* diamond cubic Si (Fd-3m), Au on Si's site, charge +1, spin 1, about Cs symmetry, nucleus: Si with 4 Si at 2.34 to 2.37 Å, 3.92 Å from the atom with the most spin: PBEsol on HSE06 geometries (remark: the ground state is unsure) Voronoi atomic spin population ρ 0.030 electrons
* monoclinic hafnium oxide, V_Hf defect, charge -3, spin 1/2, about C1 symmetry, nucleus: Hf with 7 O at 2.06 to 2.22 Å, 3.17 Å from the atom with the most spin: PBEsol on HSE06 geometries (remark: this charge is never the stable one) Voronoi atomic spin population ρ -0.002 electrons
* Si2N2O (Cmc21), Fe on Si's site, charge 0, spin 2, about C1 symmetry, nucleus: Si with 1 O at 1.61 Å and 3 N at 1.72 to 1.73 Å, 3.01 Å from the atom with the most spin: r²SCAN on HSE06 geometries Voronoi atomic spin population ρ 0.016 electrons
* 4H-SiC (P63mc), Mg on Si's site next to a vacancy of Si, 4H polytype, charge +1, spin 3/2, on the quasi-cubic site of Si and the quasi-cubic site of Si, about C1 symmetry, nucleus: Si with 4 C at 1.83 to 1.90 Å, 1.83 Å from the atom with the most spin: DD-PBE0 on HSE06 geometries (remark: a state with opposed spins is lower; the ground state is unsure) Voronoi atomic spin population ρ 0.013 electrons